{"compound": "t-ZrO₂(101) on Zn₂SnO₄(101) [spinel (111)], lattice match 2", "method": "r2SCAN+rVV10", "interfacial work of separation [J m⁻²]": 1.09, "minimum atom–atom distance between film and substrate [Å]": 1.90, "interface dipole barrier [eV]": 0.135}
{"compound": "Fm-3m BaS(100) on Fm-3m LiF(100)", "method": "r2SCAN+rVV10 with HSE06 band edges", "valence band offset (film relative to the substrate) [eV]": 4.70, "conduction band offset (film relative to the substrate) [eV]": -4.08}